Calculated properties

Calculations on P6322 Ni3N(0001) on Fd-3m C(111) with r2SCAN+rVV10 with HSE06 band edges (remark: this method failed a lab check: a barrier's change between two metals on one substrate) yield an electron barrier of 4.45 eV and a hole barrier of 0.86 eV.

With r2SCAN+rVV10 with HSE06 band edges, we obtain for a face-centered cubic Rh(110) contact to zinc-blende AgI(110) (remark: this method failed a lab check: a barrier's change between two metals on one substrate) an electron barrier of 2.16 eV and a hole barrier of 0.11 eV.

With r2SCAN with HSE06 band edges, we obtain for BaSi6 on Si(001), with segregated Sn (remark: this method failed its lab check) an electron barrier of 0.56 eV and a hole barrier of 0.56 eV.

Calculations on the Bi(0001)/Y2Si2O7(110) interface with r2SCAN+rVV10 with HSE06 band edges yield an electron barrier of 3.11 eV.

Calculations on an YPt3/c-BN(001) Schottky junction with r2SCAN with HSE06 band edges (remark: this method failed its lab check) yield an electron barrier of 3.92 eV and a hole barrier of 1.86 eV.

Calculations on Cr3Ge on GaP(001) with r2SCAN with HSE06 band edges (remark: this method failed its lab check) yield an electron barrier of 1.19 eV and a hole barrier of 1.05 eV.

With r2SCAN+rVV10 with HSE06 band edges, we obtain for a face-centered cubic Pd(111) contact to rhombohedral IrF3(01-12) (remark: this method failed a lab check: a barrier's change between two metals on one substrate) an electron barrier of 2.42 eV and a hole barrier of 0.81 eV.

Calculations on a Sc3Si5/AlAs(001) Schottky junction with r2SCAN with HSE06 band edges (remark: this method failed a lab check: a barrier's change between two contacts on one III–V crystal; this method failed a lab check: a barrier's change between two nitrides or other such compounds on Si or Ge) yield an electron barrier of 0.72 eV and a hole barrier of 1.27 eV.

With r2SCAN+rVV10 with HSE06 band edges, we obtain for Fm-3m TaC(100) on Pnnm FeP2(010) (remark: this method failed a lab check: a barrier's change between two metals on one substrate) an electron barrier of 0.31 eV and a hole barrier of 1.30 eV.

With r2SCAN+rVV10 with HSE06 band edges, we obtain for Pm-3m TbZn(110) on R-3m RbSmO2(10-14) (remark: this method failed a lab check: a barrier's change between two metals on one substrate; 4f levels left out) an electron barrier of 0.40 eV and a hole barrier of 4.48 eV.

With r2SCAN with HSE06 band edges, we obtain for a LaH2/SiGe(001) Schottky junction (remark: this method failed its lab check) an electron barrier of 0.32 eV and a hole barrier of 0.72 eV.

Calculations on Li on AlGaN2(0001) with r2SCAN with HSE06 band edges (remark: this method failed its lab check) yield an electron barrier of 0.76 eV and a hole barrier of 3.43 eV.

Calculations on P-6m2 WC(10-10) on P-4m2 InGaAs2(112) [zincblende (110)] with r2SCAN+rVV10 with HSE06 band edges (remark: this method failed a lab check: a barrier's change between two metals on one substrate) yield an electron barrier of -0.21 eV and a hole barrier of 0.77 eV.

Calculations on P-6m2 NbN(10-10) on F-43m CdSe(110) with r2SCAN+rVV10 with HSE06 band edges (remark: this method failed a lab check: a barrier's change between two metals on one substrate) yield an electron barrier of 0.70 eV and a hole barrier of 0.69 eV.

Calculations on P21/m TaSe3(001) on Ia-3d Y3Al5O12(110) with r2SCAN+rVV10 with HSE06 band edges (remark: this method failed a lab check: a barrier's change between two metals on one substrate) yield an electron barrier of 3.28 eV and a hole barrier of 2.96 eV.

Calculations on a tetragonal MoO2(100) contact to tetragonal Sr3SiO5(110) with r2SCAN+rVV10 with HSE06 band edges (remark: this method failed a lab check: a barrier's change between two metals on one substrate) yield an electron barrier of 3.25 eV and a hole barrier of 2.36 eV.

Calculations on a body-centered cubic Mo(110) contact to monoclinic Ta2O5(110) with r2SCAN+rVV10 with HSE06 band edges (remark: this method failed a lab check: a barrier's change between two metals on one substrate) yield an electron barrier of 0.71 eV and a hole barrier of 3.97 eV.

With r2SCAN+rVV10 with HSE06 band edges, we obtain for a hexagonal BaAg5(0001) contact to tetragonal Ga2AsP(100) [zincblende (110)] (remark: this method failed a lab check: a barrier's change between two metals on one substrate) an electron barrier of 1.04 eV and a hole barrier of 0.72 eV.

Calculations on Y(0001)/1L MoS2 with r2SCAN+rVV10 with HSE06 band edges (remark: this method failed a lab check: a barrier's change between two contacts, against spectra) yield an electron barrier of 0.536 eV and a hole barrier of 1.542 eV.

Calculations on Ti2CCl2/1L MoSe2 with r2SCAN+rVV10 with HSE06 band edges (remark: this method failed a lab check: a barrier's change between two contacts, against spectra) yield an electron barrier of 0.914 eV and a hole barrier of 0.891 eV.

With r2SCAN+rVV10 with HSE06 band edges, we obtain for the Pt(001)/AlN(11−20) interface an electron barrier of 3.35 eV. Experimentally, Pt on AlN has a Schottky barrier for electrons of 0.9 eV (film, 293 K, apparent barrier, ideality factor 5.5, inhomogeneous interface, 2 nm GaN cap, Si-doped, I-V).

With r2SCAN+rVV10 with HSE06 band edges, we obtain for an orthorhombic CaAg(010) contact to monoclinic MgWO4(010) (remark: this method failed a lab check: a barrier's change between two metals on one substrate) an electron barrier of 0.33 eV and a hole barrier of 4.48 eV.

With r2SCAN with HSE06 band edges, we obtain for YRh5 on diamond(001) (remark: this method failed its lab check) an electron barrier of 4.18 eV and a hole barrier of 1.11 eV.

Calculations on a Li/ZnSe(110) Schottky junction with r2SCAN with HSE06 band edges (remark: this method failed a lab check: a barrier's change between two contacts on one III–V crystal; this method failed a lab check: a barrier's change between two nitrides or other such compounds on Si or Ge) yield an electron barrier of -0.36 eV and a hole barrier of 2.65 eV.

Calculations on a NbAu2/Ge(001) Schottky junction with r2SCAN with HSE06 band edges (remark: this method failed its lab check) yield an electron barrier of 0.64 eV and a hole barrier of 0.01 eV.

Calculations on a NaCl-type PaN(110) contact to cubic TiCoSb(110) with r2SCAN+rVV10 with HSE06 band edges (remark: this method failed a lab check: a barrier's change between two metals on one substrate) yield an electron barrier of 0.63 eV and a hole barrier of 0.77 eV.

Calculations on an ErH2/AlGaN2(0001) Schottky junction with r2SCAN with HSE06 band edges (remark: this method failed its lab check; 4f levels left out) yield an electron barrier of 1.49 eV and a hole barrier of 2.69 eV.

With r2SCAN+rVV10 with HSE06 band edges, we obtain for the V(110)/LaOCl(001) interface an electron barrier of 1.36 eV.

Calculations on Ti3Cu4 on InAs(001) with r2SCAN with HSE06 band edges (remark: this method failed its lab check) yield an electron barrier of -0.43 eV and a hole barrier of 0.68 eV.

Calculations on a hexagonal TiB2(0001) contact to orthorhombic BaB2Se6(001) with r2SCAN+rVV10 with HSE06 band edges (remark: this method failed a lab check: a barrier's change between two metals on one substrate) yield an electron barrier of 0.36 eV and a hole barrier of 2.23 eV.

Calculations on amorphous Si0.6Ga0.4O1.8 on monolayer MoS2 with r2SCAN with hybrid band edges (remark: a learned potential made the glass; this method failed its lab check) yield an electron barrier of 1.469 eV and a hole barrier of 3.758 eV.

With r2SCAN+rVV10 with HSE06 band edges, we obtain for Re(0001) on HfO2(001) (baddeleyite structure) an electron barrier of 1.85 eV.